VNbF6 [Fm-3m] was studied in SCAN (remark: not the ground state), where its magnetic moment equals 0.24 μB/atom. AlIn3P4 [R-3m] (+1.5% uniaxial strain along [0001]) was studied in PET-OMat-S (machine-learned potential), where its energy relative to the unstrained cell equals 1.265 meV/atom and its uniaxial stress, positive in tension equals 1.390 GPa. Sn3TiSSe7 [P3m1] was studied in r2SCAN+D3(BJ), where its lattice constant a equals 3.743 Å, its lattice constant c equals 24.58 Å, its density equals 5.507 g/cm³ and its mean distance to the nearest neighbour equals 2.649 Å. Within HSE, BiGaNi2Hf2 [P-4m2] is found to have a calculated smallest direct gap of 0.394 eV. chlorotrifluoromethane [Cmc21] (at 3 GPa) was studied in M06, where its calculated band gap equals 9.16 eV. Within GW (G0W0 from r2SCAN), Na2H4InO4Br [P4/nmm] (on the lattice of Na2H4InO4Cl) is found to have a calculated smallest direct gap of 6.118 eV. RhCs3Cl6 [R-3] was studied in GGA-PBEsol, where its electron effective mass equals 1.11 m_e. Co2Ag3 [R-3m] was studied in SevenNet-l3i5 (machine-learned potential) (remark: without LO-TO splitting), where its highest zone-center phonon equals 220 cm-1. HgSnS [Cmcm] (at 1.5 GPa) was studied in r2SCAN+rVV10, where its density of states within about 0.2 eV of the Fermi level equals 0.087 states/eV per atom. magnesium orthostannate [I-42d] was studied in GGA-PBEsol, where its formation energy equals -2.21 eV/atom. Within GGA-PBEsol, MnFeAl [I4mm] is found to have a magnetic moment of 0.06 μB/atom. Within HSE, CrV2WN4 [Cmmm] is found to have a largest spin moment on one atom of 2.846 μB.